NaLiRh5CuAu4In20 (space group Cm), (100) surface; RPBE; RPBE adsorption energy of O: 0.40 eV; ΔE_CO* (RPBE): -1.23 eV; ΔE_O* − ΔE_CO* from RPBE: 1.63 eV
Ba4Sc2Ti2O11 (space group P4/mmm); r2SCAN; atomic volume: 14.1 Å³/atom